DFT results

Calculations on trichloro(cyclopentadienyl)hafnium adsorbed on a full inhibitor layer of acetic acid (bound by AcOH + OH* → C2H3O2* + H2O; 6.7 per nm²), less one molecule per cell, on amorphous HfO₂ with 6.7 OH/nm² (surface cell area 1.19 nm²) with transition-state theory on optB88-vdW//r2SCAN+rVV10 (remark: not checked against measurements; one patch of a glass that a learned potential made; with estimated vibrations) yield an Arrhenius activation energy for molecular desorption (250 °C) of 1.26 eV, a base-10 logarithm of the rate constant for desorption of the intact molecule in s⁻¹ at 150 °C of 3.7, a base-10 logarithm of the rate constant for desorption of the intact molecule in s⁻¹ at 250 °C of 6.6 and a base-10 logarithm of the rate constant for desorption of the intact molecule in s⁻¹ at 350 °C of 8.6.